Task: estimate the r2SCAN meta-GGA result for Fe5CoNi4 (110) in #123 (5.2-Å-thick slab).
Answer: mean nearest-neighbour (NN) spacing 2.444 angstrom, z_max − z_min of the slab's atomic positions 4.016 angstrom and minimum interatomic distance 2.395 angstrom

Task: estimate the r2SCAN meta-GGA result for Tl2S2Te (110) in #36 (5.9-Å-thick slab).
Answer: mean nearest-neighbour (NN) spacing 2.631 angstrom, z_max − z_min of the slab's atomic positions 5.668 angstrom and minimum interatomic distance 2.387 angstrom

Task: estimate the r2SCAN+rVV10 result for a sheet of GeTe in #166 (N = 2 layers).
Answer: mean nearest-neighbour (NN) spacing 2.746 angstrom, thickness between the outermost atoms 12.96 angstrom and mean interlayer distance 8.170 angstrom

Task: estimate the r2SCAN meta-GGA result for the (001) surface of MgZrSb in I4/mmm (22.1 Å film).
Answer: mean nearest-neighbour (NN) spacing 2.986 angstrom, z_max − z_min of the slab's atomic positions 19.39 angstrom and minimum interatomic distance 2.885 angstrom